First-principles data

Within r2SCAN, Ni3Cu2 (R-3m) is found to have an elastic constant C11 of 340 GPa, an elastic constant C12 of 134 GPa, an elastic constant C13 of 112 GPa, an elastic constant C33 of 353 GPa, an elastic constant C44 of 70.4 GPa and an elastic constant C14 of -36.7 GPa.

tetragonal Zn6VTi (P4/mmm, No. 123) was studied in r2SCAN, where its elastic constant C11 equals 140 GPa, its elastic constant C12 equals 80.4 GPa, its elastic constant C13 equals 93.5 GPa, its elastic constant C33 equals 151 GPa, its elastic constant C44 equals 87.6 GPa and its elastic constant C66 equals 88.7 GPa.

Within r2SCAN, Rb2Sc4O7 (P-31m) is found to have an elastic constant C11 of 197 GPa, an elastic constant C12 of 90.4 GPa, an elastic constant C13 of 55.6 GPa, an elastic constant C33 of 182 GPa, an elastic constant C44 of 46.0 GPa and an elastic constant C15 of 12.9 GPa.

Within r2SCAN+rVV10, tetragonal SnSrSe2 (P4/mmm, No. 123) is found to have an elastic constant C11 of 90.5 GPa, an elastic constant C12 of 47.4 GPa, an elastic constant C13 of 14.4 GPa, an elastic constant C33 of 124 GPa, an elastic constant C44 of 14.7 GPa and an elastic constant C66 of 55.9 GPa.

Within r2SCAN+U, rhombohedral V2Ni2BaO8 (R-3, No. 148) is found to have an elastic constant C11 of 185 GPa, an elastic constant C12 of 78.6 GPa, an elastic constant C13 of 47.8 GPa, an elastic constant C33 of 68.8 GPa, an elastic constant C44 of 49.9 GPa and an elastic constant C14 of -8.6 GPa.

Within r2SCAN+rVV10, monoclinic OsPr3I3 (P2_1/m, No. 11) is found to have an elastic constant C44 of 13.3 GPa, an elastic constant C55 of 11.8 GPa, an elastic constant C66 of 19.4 GPa, an elastic constant C15 of -2.5 GPa, an elastic constant C25 of 0.1 GPa and an elastic constant C35 of -2.3 GPa.

Within r2SCAN, Ti2V4Al3C3 (C2/c) is found to have an elastic constant C46 of -0.1 GPa.

tetragonal RuMoTi2 (P4/mmm, No. 123) was studied in r2SCAN, where its elastic constant C11 equals 333 GPa, its elastic constant C12 equals 159 GPa, its elastic constant C13 equals 130 GPa, its elastic constant C33 equals 332 GPa, its elastic constant C44 equals 70.8 GPa and its elastic constant C66 equals 63.3 GPa.